Simulation summary

Y2Hf4In3N3 [C2/c] | DFT-r2SCAN | mean Bader charge (Y) 1.61 e | mean Bader charge (Hf) 1.50 e | mean Bader charge (In) -1.06 e | mean Bader charge (N) -2.02 e
Ga2TiO5 [P21] | DFT-r2SCAN | mean Bader charge (Ga) 2.03 e | mean Bader charge (Ti) 2.34 e | mean Bader charge (O) -1.28 e
SrYIO<sub>6</sub> [P-31c] | DFT-r2SCAN | mean Bader charge (Sr) 1.71 e | mean Bader charge (Y) 2.27 e | mean Bader charge (I) 3.66 e | mean Bader charge (O) -1.27 e
Cs2Ce2CdS6 [C2/m] | r2SCAN+rVV10 | mean Bader charge (Cs) 0.82 e | mean Bader charge (Ce) 1.98 e | mean Bader charge (Cd) 1.02 e | mean Bader charge (S) -1.10 e
Ba4ZnO [Cmcm] | DFT-r2SCAN | mean Bader charge (Ba) 0.83 e | mean Bader charge (Zn) -1.83 e | mean Bader charge (O) -1.49 e
Sr<sub>4</sub>Pt<sub>3</sub>Cu [Pmm2] | DFT-r2SCAN | mean Bader charge (Sr) 1.33 e | mean Bader charge (Pt) -1.52 e | mean Bader charge (Cu) -0.77 e
La<sub>2</sub>Rh<sub>3</sub>IrAs<sub>4</sub> [P-4m2] | DFT-r2SCAN | mean Bader charge (La) 1.59 e | mean Bader charge (Rh) -0.49 e | mean Bader charge (Ir) -0.68 e | mean Bader charge (As) -0.26 e
C<sub>6</sub>H<sub>9</sub>N<sub>15</sub>O<sub>4</sub> [P-1] | r2SCAN+rVV10 | mean Bader charge (C) 1.24 e | mean Bader charge (H) 0.50 e | mean Bader charge (O) -0.51 e | mean Bader charge (N) -0.66 e
La<sub>2</sub>Au<sub>2</sub>Al [C2/m] | DFT-r2SCAN | mean Bader charge (La) 1.42 e | mean Bader charge (Au) -1.95 e | mean Bader charge (Al) 1.07 e
ThCr2Si2-type BaCo2As2 [I4/mmm] | DFT-r2SCAN | mean Bader charge (Ba) 1.30 e | mean Bader charge (Co) 0.14 e | mean Bader charge (As) -0.79 e
SrMgB<sub>12</sub> [P4/mmm] | DFT-r2SCAN | mean Bader charge (Sr) 1.55 e | mean Bader charge (Mg) 1.77 e | mean Bader charge (B) -0.28 e
Rb<sub>8</sub>As<sub>2</sub>Te [Immm] | r2SCAN+rVV10 | mean Bader charge (Rb) 0.69 e | mean Bader charge (As) -2.00 e | mean Bader charge (Te) -1.53 e
Ru2CuZn9 [P4/mmm] | DFT-r2SCAN | mean Bader charge (Ru) -0.51 e | mean Bader charge (Cu) -0.15 e | mean Bader charge (Zn) 0.13 e
Rh2SbAs [Pmc21] | DFT-r2SCAN | mean Bader charge (Rh) -0.29 e | mean Bader charge (Sb) 0.53 e | mean Bader charge (As) 0.05 e
TaRhPtCu [I-4m2] | DFT-r2SCAN | mean Bader charge (Ta) 1.64 e | mean Bader charge (Rh) -0.60 e | mean Bader charge (Pt) -1.07 e | mean Bader charge (Cu) 0.03 e
YCoAl<sub>11</sub> [C2/m] | DFT-r2SCAN | mean Bader charge (Y) 1.56 e | mean Bader charge (Co) -2.87 e | mean Bader charge (Al) 0.12 e